DFT results

When the (100) TaPd<sub>3</sub> surface (Pmmn) (6.8 Å thick film) is calculated with rev-vdW-DF2, the vacuum work function is 4.93 eV.

We ran r2SCAN meta-GGA on the (101) D1a MoNi<sub>4</sub> surface (8.9 Å thick film) and found that its vacuum work function is 4.76 eV.